Computed values

NbCl5 in P63/mmc, hexagonal; HSE06+D3 (remark: doubtful); mean electron effective mass: 4.23 electron masses
WMoO6 in P3m1, trigonal; GGA-PBEsol; mean electron effective mass: 0.90 electron masses
SrZrTeO6 in P312, trigonal, at p = 9 GPa; HLE17; mean electron effective mass: 0.78 electron masses
Si2CN4 in Aea2, orthorhombic, +1% uniaxial strain parallel to [010]; r²SCAN+rVV10; mean electron effective mass: 1.12 electron masses